Computed values

compound & space group & case & method & surface energy σ [J/m²] \\
\hline
(010) ZrSn3O8 surface & Pmmm & another cut & r²SCAN & 1.39 \\